Within RPBE//rev-vdW-DF2, CH adsorbed on the silicon-terminated (112) face of tetragonal MoSi2 already carrying 7.3 silicon adatoms per square nanometer (1.24 nm² cell) (remark: the same calculation in rev-vdW-DF2 missed its lab check on clean surfaces; the search may have missed a lower arrangement of the layer) is found to have a formation energy w.r.t. CH4(g) + H2(g) of 1.54 eV.
Within PBEsol ΔSCF on r2SCAN+rVV10 geometries, a surface Ti atom (bonded to 5 N, and to Cl of the adsorbate; 0.1 Å above the adsorbate-free surface's top heavy atom) beside reacted HCl (split into Cl (on Ti) and H (on Ti)) on bare TiN(100) (coverage 0.86 per nm²) (remark: its lab check passed, but had no case like this; its calibration, in a metal, may not carry over; other products may be lower) is found to have a Ti 2p3/2 binding energy (referenced to the Fermi level, calibrated to one measured line) of 455.24 eV.